DFT results

Crystal, Space group, Functional, Remark, Alloy formation enthalpy from the Pm-3m parent compounds Cu3N and Na3N [meV per atom]
tetragonal Cu2NaN, P4/mmm, MACE-MPA-0 (machine-learned potential), doubtful: the cell and its end members may not have kept one structure, -195.7
Na2CuN, P4/mmm, RPA@r2SCAN, doubtful: the cell and its end members may not have kept one structure, -176.8